Calculated properties

Task: estimate the r2SCAN meta-GGA result for ordered YGaGe0.5Si0.5 (space group Amm2, orthorhombic).
Answer: principal EFG component Vzz at the Ga site -5.49 ×10²¹ V/m², Ga-site field-gradient asymmetry parameter 0.86, unsigned quadrupole coupling constant (QCC) of Ga 22.7 MHz, highest ν_NQR(Ga) 12.7 MHz, principal EFG component Vzz at the Ge site 8.95 ×10²¹ V/m² and Ge-site field-gradient asymmetry parameter 0.96